First-principles data

1. ordered Mg0.25Hg0.125Zn0.625Se (P3m1, trigonal): r2SCAN+rVV10 effective mass of electrons 0.13 m0
2. ZrAl2 (P6/mmm), -4.5% uniaxial strain along [1-100]: AM05 lowest optical phonon frequency at Γ (imaginary shown as negative) 137.8 cm-1
3. Cr1 Hf1 N3 Zr1 (C2, monoclinic): r²SCAN net spin moment 0.43 μ_B/atom
4. Ga3 Hf1 Zn3 (R-3m, rhombohedral): HSE (remark: doubtful: it includes the strain energy of another functional's geometry) E_f -0.21 eV per atom